We ran BEEF-vdW on the (110) surface of Nb2WMo in P4/mmm (9.0 Å film) and found that its work function is 4.7 eV.

We ran HSE06 on a (001)-oriented surface of orthorhombic SnNb in Cmcm, #63 (11.1 Å thick film) and found that its work function is 3.7 eV.

We ran PBEsol on a (100)-oriented surface of orthorhombic Ru₂CaCP in Cmcm, #63 (3.8 Å thick film) and found that its work function is 4.1 eV.

We ran LDA on a Bi-for-Sn substitution (Bi_Sn) (site 1 of 2) in a sheet of Sn₃Se₄ (1 out of 12) (remark: doubtful: the cells may differ in a second way, such as a distortion that only some of them made, so their differences needn't come from the stated change) and found that its work function is 5.4 eV.